{"formula": "TiZn2", "sg": "P-62m", "xc": "SevenNet-0 (machine-learned potential)", "compression modulus [GPa]": 105}
{"formula": "Ni3PdO4", "sg": "Fmmm", "xc": "GGA-PBEsol", "compression modulus [GPa]": 203}
{"formula": "V5Ga", "sg": "Cmmm", "xc": "PET-MAD-S 1.6 (machine-learned potential)", "compression modulus [GPa]": 161}
{"formula": "In4GaAsSb4", "sg": "R3m", "xc": "PET-OMat-S (machine-learned potential)", "compression modulus [GPa]": 39}